First-principles data

| Compound | Symmetry | Case | Method | Remark | Formation energy E_f [eV] |
|---|---|---|---|---|---|
| CrFeNi₆ | P4/mmm | neutral Fe antisite on the Cr site, 32-atom supercell, referenced to the pure elements | r2SCAN | - | -0.8 |
| AsGaIn₂P₂ | Pm | neutral P-site vacancy (site 2 of 4), 24-atom supercell, referenced to the pure elements | PBEsol | - | 2.4 |
| AlAsGa₂N₂ | Pm | neutral As antisite on the Ga site (site 1 of 4), 24-atom supercell, referenced to the pure elements | r2SCAN | - | 2.8 |
| As₅Ga₂In₄P | P1 | neutral In-site vacancy (site 1 of 4), 36-atom supercell, referenced to the pure elements | r2SCAN | - | 3.7 |
| As₂BiLa₄Se | P2/m | neutral As antisite on the Se site, 32-atom supercell, referenced to the pure elements | r²SCAN+D3(BJ) | - | 1.1 |
| Ge₄Ir₃La₂Zn | C222 | neutral La-site vacancy, 30-atom supercell, referenced to the pure elements | HSE06 | doubtful: it includes the strain energy of another functional's geometry | 4.5 |
| CsCl-type GaRh | - | neutral Rh antisite on the Ga site, 32-atom simulation cell, Rh-rich chemical potentials | PET-MAD-S 1.6 (machine-learned potential) | - | 0.2 |
| MgZrSi2O7 | C2 | neutral Cu interstitial, 33-atom cell, from the pure elements | r2SCAN | - | 4.4 |
| F₆ScW | Fm3̄m | neutral interstitial Li, 32-atom supercell, referenced to the pure elements | PBEsol | - | 0.6 |
| In3AlO6 | P-6m2 | neutral O vacancy (next to 3 Al), 30-atom cell, from the pure elements | PBEsol | - | 5.4 |
| MgScY₂ | P4mm | neutral Y-site vacancy (next to 4 Sc and 8 Y), 32-atom supercell, referenced to the pure elements | PET-OMAD-S (machine-learned potential) | - | 1.9 |
| Cd5ZnS3Te3 | Cm | neutral Cd interstitial, 36-atom cell, from the pure elements | PET-OMat-S+D3(BJ) (machine-learned potential) | - | 1.6 |